Calculations on Li2Fe3(P2O7)2 in P21/c with r²SCAN+U shifted to the HSE06 gap yield a refractive index at long wavelengths of 1.68, an electronic permittivity of 2.82, a refractive index at 589 nm of 1.69, a birefringence at long wavelengths of 0.015, a birefringence at 589 nm of 0.016 and a Abbe number of 59.
Calculations on cubic PdPtAgSn in F4̄3m with DFT-r2SCAN yield an absorption of a small sphere in water (400 to 700 nm) of 32 μm²/μm³ and an absorption of a small sphere in water (700 to 1350 nm) of 3.6 μm²/μm³.
With DFT-r2SCAN, we obtain for orthorhombic Y₂PtAg in Pmc2₁ (remark: metallic, and in good metals electrons carry most of the heat) a bulk over shear modulus of 3.15, a longitudinal sound speed of 3.85 km/s, a transverse sound speed of 1.82 km/s, a mean sound speed of 2.05 km/s, a Debye temperature of 214 K and a minimum lattice thermal conductivity of 0.51 W/(m K).
With DFT-HSE06, we obtain for orthorhombic La₂CuInSe₅ in Pnma a theoretical least direct gap of 1.33 eV and a theoretical band gap with spin-orbit coupling of 1.31 eV.
With DFT-r2SCAN, we obtain for tetragonal SrIrGe₂Si in I4mm an interband ε2 (0.5 eV) of 32, an interband ε2 (0.75 eV) of 38, an interband ε2 (1 eV) of 33, an interband ε2 (1.25 eV) of 39, an interband ε2 (1.5 eV) of 42 and an interband ε2 (2 eV) of 15.
With r²SCAN+U, we obtain for monoclinic RbPuIrO₆ in C2/m a mean Bader basin volume (Rb) of 30.2 Å³, a mean Bader basin volume (Pu) of 14.8 Å³, a mean Bader basin volume (Ir) of 10.8 Å³ and a mean Bader basin volume (O) of 15.4 Å³.
Calculations on tetragonal Hf₂ZrGa in P4/mmm with DFT-r2SCAN yield an absorption of a small sphere in water (400 to 700 nm) of 14 μm²/μm³ and an absorption of a small sphere in water (700 to 1350 nm) of 3.9 μm²/μm³.
With DFT-r2SCAN, we obtain for tetragonal Pt₅SnSb in P4/mmm a shear modulus of 44.6 GPa, a Young's modulus of 124 GPa, a Poisson ratio of 0.39, a density of 16.4 g/cm³, a hydrostatic bulk modulus of 195 GPa and a universal anisotropy index of 0.86.
With DFT-r2SCAN, we obtain for orthorhombic TaCoPd₂ in Amm2 a mean Bader basin volume (Ta) of 13.0 Å³, a mean Bader basin volume (Co) of 12.4 Å³ and a mean Bader basin volume (Pd) of 15.9 Å³.
With DFT-r2SCAN, we obtain for Nb2Pt in P42/mnm a resistivity times mean free path along worst axis of 25.2 ×10⁻¹⁶ Ω m².
With DFT-r2SCAN, we obtain for orthorhombic Ca₂Rh₃Ir₂B₄ in Fmmm a mean interband ε2 from 800 to 2500 nm of 19.
With DFT-r2SCAN, we obtain for orthorhombic ScCu₂Zn₅ in Immm an interband ε2 (0.5 eV) of 54, an interband ε2 (0.75 eV) of 43, an interband ε2 (1 eV) of 37, an interband ε2 (1.25 eV) of 32, an interband ε2 (1.5 eV) of 23 and an interband ε2 (2 eV) of 20.